Simulation summary

Task: estimate the Boltzmann equation in r²SCAN result for monoclinic Ba₃Si₂As₄ [C2/c].
Answer: relative coherence contribution to the lattice thermal conductivity at room temperature (r2SCAN) 12.51 %, ratio of κ_L in the most conductive direction to that in the least conductive at room temperature (Boltzmann transport, r²SCAN) 1.47, smallest eigenvalue of the κ_L tensor at room temperature (r2SCAN-BTE) 0.95 W/m·K, mean fractional phonon linewidth ⟨Γ/ω⟩ at room temperature from r²SCAN 2.0 % and average lattice thermal conductivity at room temperature from the Boltzmann transport equation with r2SCAN 1.14 W/m·K

Q: What does Boltzmann equation in r²SCAN give for monoclinic BaCaCoN₂ [C2/m]?
A: The relative coherence contribution to the lattice thermal conductivity at room temperature (r2SCAN) is 2.77 % and the mean fractional phonon linewidth ⟨Γ/ω⟩ at room temperature from r²SCAN is 2.3 %.

Task: estimate the Boltzmann equation in r²SCAN result for Cu2CdSnTe2Se2 [Fmm2].
Answer: relative coherence contribution to the lattice thermal conductivity at room temperature (r2SCAN) 2.26 % and mean fractional phonon linewidth ⟨Γ/ω⟩ at room temperature from r²SCAN 3.1 %

Task: estimate the Boltzmann equation in r²SCAN result for monoclinic Ga₂Si₂O₇ [P2₁/c].
Answer: relative coherence contribution to the lattice thermal conductivity at room temperature (r2SCAN) 3.67 %, ratio of κ_L in the most conductive direction to that in the least conductive at room temperature (Boltzmann transport, r²SCAN) 1.33, smallest eigenvalue of the κ_L tensor at room temperature (r2SCAN-BTE) 8.67 W/m·K, mean fractional phonon linewidth ⟨Γ/ω⟩ at room temperature from r²SCAN 1.5 % and average lattice thermal conductivity at room temperature from the Boltzmann transport equation with r2SCAN 10.22 W/m·K

Task: estimate the Boltzmann equation in r²SCAN result for orthorhombic CdBeSe₂ [Pna2₁].
Answer: relative coherence contribution to the lattice thermal conductivity at room temperature (r2SCAN) 1.82 %, ratio of κ_L in the most conductive direction to that in the least conductive at room temperature (Boltzmann transport, r²SCAN) 1.16, smallest eigenvalue of the κ_L tensor at room temperature (r2SCAN-BTE) 6.07 W/m·K, mean fractional phonon linewidth ⟨Γ/ω⟩ at room temperature from r²SCAN 1.0 % and average lattice thermal conductivity at room temperature from the Boltzmann transport equation with r2SCAN 6.61 W/m·K

Q: What does Boltzmann equation in r²SCAN give for tetragonal Li₂EuSiTe₄ [I4̄2m]?
A: The relative coherence contribution to the lattice thermal conductivity at room temperature (r2SCAN) is 7.07 % and the mean fractional phonon linewidth ⟨Γ/ω⟩ at room temperature from r²SCAN is 2.7 %.

Q: What does Boltzmann equation in r²SCAN give for HoGaO3 [Pnma]?
A: The relative coherence contribution to the lattice thermal conductivity at room temperature (r2SCAN) is 7.24 %, the ratio of κ_L in the most conductive direction to that in the least conductive at room temperature (Boltzmann transport, r²SCAN) is 1.08, the smallest eigenvalue of the κ_L tensor at room temperature (r2SCAN-BTE) is 6.68 W/m·K, the mean fractional phonon linewidth ⟨Γ/ω⟩ at room temperature from r²SCAN is 2.2 % and the average lattice thermal conductivity at room temperature from the Boltzmann transport equation with r2SCAN is 6.98 W/m·K.

In the lab, MgSiO3 (enstatite, Pbca) shows a thermal conductivity of 4.5 W/(m K) (298 K, average of literature measurements, mostly 20-35 C).
Q: What does Boltzmann equation in r²SCAN give for clinoenstatite (MgSiO3) [P21/c]?
A: The relative coherence contribution to the lattice thermal conductivity at room temperature (r2SCAN) is 8.20 %, the ratio of κ_L in the most conductive direction to that in the least conductive at room temperature (Boltzmann transport, r²SCAN) is 1.74, the smallest eigenvalue of the κ_L tensor at room temperature (r2SCAN-BTE) is 6.82 W/m·K, the mean fractional phonon linewidth ⟨Γ/ω⟩ at room temperature from r²SCAN is 1.1 % and the average lattice thermal conductivity at room temperature from the Boltzmann transport equation with r2SCAN is 8.88 W/m·K.

Task: estimate the Boltzmann equation in r²SCAN result for double perovskite Ba₂LuSbO₆.
Answer: relative coherence contribution to the lattice thermal conductivity at room temperature (r2SCAN) 4.78 %, ratio of κ_L in the most conductive direction to that in the least conductive at room temperature (Boltzmann transport, r²SCAN) 1.00, smallest eigenvalue of the κ_L tensor at room temperature (r2SCAN-BTE) 5.67 W/m·K, mean fractional phonon linewidth ⟨Γ/ω⟩ at room temperature from r²SCAN 1.9 % and average lattice thermal conductivity at room temperature from the Boltzmann transport equation with r2SCAN 5.67 W/m·K

Task: estimate the Boltzmann equation in r²SCAN result for monoclinic Cu₂HgSiSe₃S [Cm].
Answer: relative coherence contribution to the lattice thermal conductivity at room temperature (r2SCAN) 8.10 %, ratio of κ_L in the most conductive direction to that in the least conductive at room temperature (Boltzmann transport, r²SCAN) 1.35, smallest eigenvalue of the κ_L tensor at room temperature (r2SCAN-BTE) 1.01 W/m·K, mean fractional phonon linewidth ⟨Γ/ω⟩ at room temperature from r²SCAN 4.2 % and average lattice thermal conductivity at room temperature from the Boltzmann transport equation with r2SCAN 1.24 W/m·K

Q: What does Boltzmann equation in r²SCAN give for hexagonal NaBaBi [P6̄2m]?
A: The relative coherence contribution to the lattice thermal conductivity at room temperature (r2SCAN) is 3.84 %, the ratio of κ_L in the most conductive direction to that in the least conductive at room temperature (Boltzmann transport, r²SCAN) is 1.39, the smallest eigenvalue of the κ_L tensor at room temperature (r2SCAN-BTE) is 1.56 W/m·K, the mean fractional phonon linewidth ⟨Γ/ω⟩ at room temperature from r²SCAN is 1.6 % and the average lattice thermal conductivity at room temperature from the Boltzmann transport equation with r2SCAN is 1.76 W/m·K.

Q: What does Boltzmann equation in r²SCAN give for rhombohedral Zn₂Sc₂O₅ [R3m]?
A: The relative coherence contribution to the lattice thermal conductivity at room temperature (r2SCAN) is 3.40 %, the ratio of κ_L in the most conductive direction to that in the least conductive at room temperature (Boltzmann transport, r²SCAN) is 1.46, the smallest eigenvalue of the κ_L tensor at room temperature (r2SCAN-BTE) is 8.14 W/m·K, the mean fractional phonon linewidth ⟨Γ/ω⟩ at room temperature from r²SCAN is 2.6 % and the average lattice thermal conductivity at room temperature from the Boltzmann transport equation with r2SCAN is 10.66 W/m·K.

Measurements on WSi2 (tetragonal, I4/mmm) find a thermal conductivity of 45 W/(m K).
Q: What does Boltzmann equation in r²SCAN give for hexagonal WSi₂?
A: The relative coherence contribution to the lattice thermal conductivity at room temperature (r2SCAN) is 1.54 %, the ratio of κ_L in the most conductive direction to that in the least conductive at room temperature (Boltzmann transport, r²SCAN) is 1.42, the smallest eigenvalue of the κ_L tensor at room temperature (r2SCAN-BTE) is 12.61 W/m·K, the mean fractional phonon linewidth ⟨Γ/ω⟩ at room temperature from r²SCAN is 0.7 % and the average lattice thermal conductivity at room temperature from the Boltzmann transport equation with r2SCAN is 14.37 W/m·K.

Task: estimate the Boltzmann equation in r²SCAN result for orthorhombic ZnGeN₂ [Pna2₁].
Answer: relative coherence contribution to the lattice thermal conductivity at room temperature (r2SCAN) 0.32 %, ratio of κ_L in the most conductive direction to that in the least conductive at room temperature (Boltzmann transport, r²SCAN) 1.07, smallest eigenvalue of the κ_L tensor at room temperature (r2SCAN-BTE) 61.88 W/m·K, mean fractional phonon linewidth ⟨Γ/ω⟩ at room temperature from r²SCAN 0.7 % and average lattice thermal conductivity at room temperature from the Boltzmann transport equation with r2SCAN 63.95 W/m·K

Q: What does Boltzmann equation in r²SCAN give for GePN3 [P21]?
A: The relative coherence contribution to the lattice thermal conductivity at room temperature (r2SCAN) is 0.12 %, the ratio of κ_L in the most conductive direction to that in the least conductive at room temperature (Boltzmann transport, r²SCAN) is 1.29, the smallest eigenvalue of the κ_L tensor at room temperature (r2SCAN-BTE) is 49.87 W/m·K, the mean fractional phonon linewidth ⟨Γ/ω⟩ at room temperature from r²SCAN is 0.5 % and the average lattice thermal conductivity at room temperature from the Boltzmann transport equation with r2SCAN is 56.39 W/m·K.

Task: estimate the Boltzmann equation in r²SCAN result for orthorhombic SrNb₈O₁₄ [Pbam].
Answer: relative coherence contribution to the lattice thermal conductivity at room temperature (r2SCAN) 15 %, ratio of κ_L in the most conductive direction to that in the least conductive at room temperature (Boltzmann transport, r²SCAN) 1.76, smallest eigenvalue of the κ_L tensor at room temperature (r2SCAN-BTE) 2.87 W/m·K, mean fractional phonon linewidth ⟨Γ/ω⟩ at room temperature from r²SCAN 1.6 % and average lattice thermal conductivity at room temperature from the Boltzmann transport equation with r2SCAN 3.61 W/m·K